BeLiSb (F-43m, no. 216), temperature: 300, grain: 50 | DFT (r2SCAN) | LTC in the direction of easiest heat flow at room temperature from the phonon Boltzmann equation at the r2SCAN level: 44.07 W m-1 K-1 | r2SCAN BTE phonon thermal conductivity κ_ph in the direction of poorest heat conduction at room temperature: 44.07 W m-1 K-1 | κ_ph anisotropy ratio (max/min, 300 K, r2SCAN-BTE): 1.00 | directionally averaged lattice thermal conductivity κ_l at room temperature for a monoisotopic composition (Peierls–Boltzmann equation, r2SCAN): 47.66 W m-1 K-1 | average frequency-normalised phonon linewidth at room temperature (Boltzmann transport, r2SCAN): 0.9 % | phonon mean free path at 50% cumulative lattice thermal conductivity at room temperature (BTE, r2SCAN): 245.8 nm